DFT results

Calculations on rhombohedral BaPtAuIn intermetallic (space group R3m, no. 160) with DFT-r2SCAN yield an atomic volume of 26.7 Å³/atom.
With DFT-r2SCAN, we obtain for cubic Ru2GaAl intermetallic (space group Fm-3m, no. 225) an atomic volume of 13.4 Å³/atom.